Simulation summary

At the HSE06 ΔSCF level, a Si atom (bonded to 4 C at 1.79 to 1.96 Å; 1.8 Å from the defect's centre; 1.4 Å into the 4H-SiC from the interface at the C face (000-1) of 4H-SiC) at a C dangling bond (backed by three Si) (charge -1; 0.9 Å into the 4H-SiC from the interface at the C face (000-1) of 4H-SiC) in a stack of 4H-SiC with a nitrided SiO2 dielectric on its polar faces (remark: atoms' shifts narrowly missed their lab check; one small model of the interface; the frozen core made Si's shifts 12% too large in test molecules) shows a XPS binding-energy shift of Si 2p from the same atom's defect-free value of -0.95 eV.
At the HSE06 ΔSCF level, a Si atom (bonded to 3 O at 1.65 to 1.67 Å and 1 Si at 2.38 Å; 1.4 Å from the defect's centre; 1.6 Å into the amorphous SiO2 from the interface) at an O vacancy (charge 0; 0.4 Å into the amorphous SiO2 from the interface) in a stack of SiO2 film on Si3N4 (remark: atoms' shifts narrowly missed their lab check; one small model of the interface; the frozen core made Si's shifts 12% too large in test molecules) shows a XPS binding-energy shift of Si 2p from the same atom's defect-free value of -0.78 eV.
According to HSE06 ΔSCF, a Si atom (bonded to 3 O at 1.63 Å and 1 Si at 2.39 Å; 1.4 Å from the defect's centre; 3.3 Å into the amorphous SiO2 from the interface) at an O vacancy (charge 0; 3.0 Å into the amorphous SiO2 from the interface) in a stack of orthorhombic Hf0.5Zr0.5O2(100) on amorphous SiO2 (remark: atoms' shifts narrowly missed their lab check; one small model of the interface; the alloy is an ordered stand-in; the frozen core made Si's shifts 12% too large in test molecules) has a XPS binding-energy shift of Si 2p from the same atom's defect-free value of -0.71 eV.
At the HSE06 ΔSCF level, a Si atom (bonded to 4 O at 1.59 to 1.81 Å; 3.5 Å from the defect's centre; 1.8 Å into the amorphous SiO2 from the interface) at an O vacancy with added 2 H (charge +4; 0.5 Å into the amorphous SiO2 from the interface) in a stack of interface model of monoclinic HfO2(001) on a-SiO2 (remark: atoms' shifts narrowly missed their lab check; one small model of the interface; atoms move off their sites; the passivant doesn't stay bonded at the defect; the frozen core made Si's shifts 12% too large in test molecules) shows a Si 2p binding energy shift relative to the average inside the defect-free amorphous SiO2 of 1.73 eV.